With DFT (r2SCAN), we obtain for a substitutional Ce impurity at the Mo site in tetragonal SrMoO4 (1 out of 4) a total spin moment per cell of 2 μB and a max. atomic spin moment m_s of 0.391 μB.
With hybrid DFT (HSE06), we obtain for the (100) surface of Hf-Pd-Cu compound HfPd2Cu (I4/mmm) (3.9 Å thick film) a calculated E_g of 0.00 eV.
Calculations on a substitutional Ge impurity at the C site in CdC2O4 (P2_1/c) (1 out of 8) with hybrid DFT (HSE06) yield an a-axis lattice constant of 6.105 Å, a unit-cell edge length b of 5.454 Å, a c-axis lattice parameter of 6.656 Å, an avg. dopant–NN distance (2 neighbors) of 1.709 Å and a lattice volume change on a per-atom basis of 6.209 %.
With DFT (PBEsol), we obtain for BaCa3Au2O4Cl2 (Pm) an E_f of -2.14 eV/atom.